DFT results

Calculations on the band of the bend of SiH bonded to two Cl and Ge (the lower in wavenumber of 2 such; one mode per cell) at the reacting site after the step SiH2Cl2(g) → SiHCl2* + H* (at the two atoms of one dimer (bare Ge and bare Ge)) on bare silicon (001) surface with a 2×1 reconstruction (lateral cell size 2.4 nm²) with r²SCAN+rVV10 (remark: the product may have lower forms) yield a band position (harmonic approximation) of 735 cm-1 and a harmonic wavenumber after deuteration (H → D) of 560 cm-1.
Calculations on Ga-P bond breaking by HCl(aq) in GaP modeled as a GaCl2(H2O)-PH2 cluster (extra explicit H2O: 3, etchant: 1 mol/L, preassociated, pathway: metal binds incoming ligand first) with ωB97M-V/C-PCM//B3LYP-D4 (remark: this method missed its lab check; includes the metal's uptake of water; the metal may hold too few waters) yield a Gibbs free energy of the reactant complex relative to the separated reactants at 25 °C of 7.3 kJ mol⁻¹, a Gibbs free energy change from the isolated reactants to the first transition state, which involves hydrogen transfer, at 25 °C of 35.0 kJ mol⁻¹, a Gibbs energy of the first intermediate relative to the separated reactants (with the bond whole and no new group other than water on the metal, 25 °C) of 4.0 kJ/mol, a ΔG of TS2 vs. separated reactants (Ga–Cl formation, 25 °C) of 18.7 kJ mol⁻¹, a G(INT2) − G(separated reactants) at 25 °C (bond intact, new non-aqua ligand on the metal) of -31.6 kJ mol⁻¹ and a product-complex free energy at 25 °C, referenced to the free reactants of -45.4 kJ mol⁻¹.
With ωB97M-V//ωB97X-D3(BJ), we obtain for AlH(CH3)2 + OH → Al(CH3)2 + H2O (abstraction, gas phase) (remark: this method missed its lab check on activation energies; the saddle lies below the separated products) a 298 K activation enthalpy for the doublet channel measured from the separated-reactant asymptote of -150.8 kJ mol⁻¹.
Calculations on Ba (#63) (r2SCAN-optimized geometry with lattice parameters a < c < b) with r2SCAN (remark: the structure isn't fully relaxed; the lattice has imaginary phonons at 295 K in one or more functionals) yield a ρ₀λ product along a (constant mean free path approximation) of 31.7 ×10⁻¹⁶ Ω m², a product of bulk resistivity and electron mean free path for current along b, with constant mean free path of 34.9 ×10⁻¹⁶ Ω m², a resistivity–mean free path product for transport along c, constant-λ approximation of 31.2 ×10⁻¹⁶ Ω m² and a product of bulk resistivity and electron mean free path ρ0λ (constant λ, conductivity averaged over directions) of 32.5 ×10⁻¹⁶ Ω m².
Calculations on Gd-doped tetragonal (P42/nmc) Hf0.5Zr0.5O2 with Gd on 18.8% of cation sites and compensating vacancies on 4.69% of O sites (cell and ions relaxed to zero stress, single Hf13Zr13Gd6O61 SQS cell) with r²SCAN+rVV10 (remark: the tetragonal cell is distorted, and is tetragonal only on average; nearer to cubic than to tetragonal) yield an effective coordination number of oxygen of 3.5 and an average first-shell bond length of O of 2.171 Å.
With PBEsol ΔSCF on r²SCAN+rVV10 geometries, we obtain for a surface Hf atom (bonded to 6 O, and to O of the adsorbate; 1.8 Å below the adsorbate-free surface's top heavy atom) beside intact adsorbed tBuCOOH on hydroxylated monoclinic HfO2(-111), with 2.3 terminal OH and 2.3 bridging OH per nm² (coverage 0.76 per nm²) (remark: its lab check passed, but had no case like this; at best metastable, as a reacted form is lower; less sure for a transition metal in a compound) a XPS chemical shift of Hf 4f7/2 from the substrate component of 0.19 eV.
With CCSD(T)//ωB97X-D3(BJ), we obtain for the gas-phase ion-pair formation e⁻ + MoMeF → MoF⁺ + CH3⁻ + e⁻ (remark: not checked against measurements) a 0 K thermochemical threshold energy of 10.38 eV.
Calculations on gaseous Ca(allyl)2 (name: bis(allyl)calcium) with binary-encounter-Bethe (BEB) theory on Hartree-Fock orbitals with an ωB97M-V threshold (remark: not checked against measurements) yield a total cross section for ionization by electron impact at 50 eV of 18.4 Å², a total cross section for ionization by electron impact at 70 eV of 18.9 Å², a total cross section for ionization by electron impact at 100 eV of 17.9 Å², a total cross section for ionization by electron impact at 200 eV of 13.8 Å², a total cross section for ionization by electron impact at 500 eV of 7.87 Å² and a total cross section for ionization by electron impact at 1000 eV of 4.72 Å².